Computed values

| formula | system | method | mean length of the stretching bonds [Å] |
|---|---|---|---|
| α-cristobalite SiO2(101) with 4.9 single silanols per nm² | band of the Si-O stretch of OH bonded to Si (mixed with the bend of OH bonded to Si; motion of the slab's own bonds; one mode per cell) at the reacting site before the step O-Hf(OMe)3* → O-HfH(OMe)2* + H2C=O (earlier: Hf(OMe)4 monomer binds at O-H and loses OMe as MeOH), 1.6 nm² cell | rev-vdW-DF2 | 1.631 |